DFT results

| Crystal | Space group | Functional | μ$_{0M}$ [T] | Electron spin polarisation at ε$_F$ [%] |
|---|---|---|---|---|
| Co$_2$Ge$_3$ | C2/c, monoclinic | r2SCAN | 0.023 | 40 |